Simulation summary

crystal  symmetry  case  functional  remark  result
Ti2VMo2  R-3m  -  GAM  -  density of states within about 0.2 eV of the Fermi level 1.301 states/eV per atom
Heusler AlNi2Hf  Fm-3m  -  DFT (PBEsol)  -  density of states within about 0.2 eV of the Fermi level 0.709 states/eV per atom; mean Fermi velocity 3.821 10⁵ m/s
RuCo4Si5 (ruthenium cobalt silicide)  P4/mmm  -  hybrid DFT (HSE06)  -  density of states within about 0.2 eV of the Fermi level 0.291 states/eV per atom
SrMg2AuGa intermetallic  I4mm  (100) facet, t_film = 6.6 Å  hybrid DFT (HSE06)  -  density of states within about 0.2 eV of the Fermi level 0.469 states/eV per atom
Fe2Sb3 (iron antimonide)  R-3c  (10-11) facet, t_film = 7.8 Å  HISS  -  density of states within about 0.2 eV of the Fermi level 0.176 states/eV per atom; spin polarisation near the Fermi level 74.95 %; largest spin moment on one atom 2.984 μB
Pt2BaAsSb  P21/m  -  r2SCAN+rVV10  doubtful  density of states within about 0.2 eV of the Fermi level 0.457 states/eV per atom
PdNiSn4 intermetallic  P4/mmm  -  HISS  -  density of states within about 0.2 eV of the Fermi level 0.318 states/eV per atom
V5Cr4Ni intermetallic  P4/mmm  (101) facet, t_film = 5.7 Å  DFT (LDA)  -  density of states within about 0.2 eV of the Fermi level 1.165 states/eV per atom
SrAg2GaSi (strontium silver gallium silicide)  -  (100) surface slab, with a thickness of about 9 Å, orientation given in the ordered crystal's own axes  DFT (PBEsol)  -  density of states within about 0.2 eV of the Fermi level 0.364 states/eV per atom
Mg3Au2Ag2 intermetallic  R-3m  (0001) facet, t_film = 20.1 Å  vdW-DF3-opt1  doubtful  density of states within about 0.2 eV of the Fermi level 0.269 states/eV per atom
W2Mo8Cr intermetallic  C2/m  (100) facet, t_film = 7.6 Å  r2SCAN+rVV10  -  density of states within about 0.2 eV of the Fermi level 0.878 states/eV per atom
V3Mo  Cmcm  (010) surface, 8.4 Å film  hybrid DFT (HSE06)  -  density of states within about 0.2 eV of the Fermi level 0.939 states/eV per atom
La6In2Sb (lanthanum indium antimonide)  P-62m  (10-10) facet, t_film = 7.5 Å  DFT (LDA)  -  density of states within about 0.2 eV of the Fermi level 1.591 states/eV per atom
SrPtIn4 intermetallic  Cmcm  (110) facet, t_film = 13.2 Å  DFT (PBEsol)  -  density of states within about 0.2 eV of the Fermi level 0.428 states/eV per atom
MnCoZn2 intermetallic  I4/mmm  -  DFT (r2SCAN)  -  density of states within about 0.2 eV of the Fermi level 0.284 states/eV per atom; mean Fermi velocity 6.909 10⁵ m/s; spin polarisation near the Fermi level -8.31 %; largest spin moment on one atom 3.665 μB
Hf4Fe intermetallic  -  (100) surface slab, around 12 angstroms thick, outermost hafnium swapped out for zirconium  DFT (r2SCAN)  -  density of states within about 0.2 eV of the Fermi level 0.937 states/eV per atom
Ca2Ni2Ge (calcium nickel germanide)  -  (100) surface slab, ~9 Å thick, indexed on the ordered crystal's axes, outermost Ca replaced by Ba  hybrid DFT (HSE06)  -  density of states within about 0.2 eV of the Fermi level 0.510 states/eV per atom
RhNiCu2 intermetallic  C2/m  (010) facet, t_film = 6.4 Å  DFT (r2SCAN)  -  density of states within about 0.2 eV of the Fermi level 0.848 states/eV per atom; spin polarisation near the Fermi level -57.36 %; largest spin moment on one atom 1.009 μB
Au4GeBi2  P21/m  (110) facet, t_film = 9.0 Å  DFT (r2SCAN)  -  density of states within about 0.2 eV of the Fermi level 0.302 states/eV per atom
CrB-type zirconium monosilicide  -  (100) facet, t_film = 5.6 Å  r2SCAN+D3(BJ)-ATM  -  density of states within about 0.2 eV of the Fermi level 0.668 states/eV per atom
TiV2N (titanium vanadium nitride)  P4/nmm  (100) facet, t_film = 7.5 Å  DFT (r2SCAN)  -  density of states within about 0.2 eV of the Fermi level 0.916 states/eV per atom
rock-salt plutonium monobismuthide  -  (110) facet, t_film = 8.9 Å  DFT (PBEsol)  not the ground state  density of states within about 0.2 eV of the Fermi level 5.615 states/eV per atom; spin polarisation near the Fermi level 92.12 %; largest spin moment on one atom 5.153 μB
trinickel boride (Ni3B)  Cmcm  -  DFT (LDA)  -  density of states within about 0.2 eV of the Fermi level 0.666 states/eV per atom
bct tin  I4/mmm  (001) facet, t_film = 16.9 Å  DFT (PBEsol)  -  density of states within about 0.2 eV of the Fermi level 0.496 states/eV per atom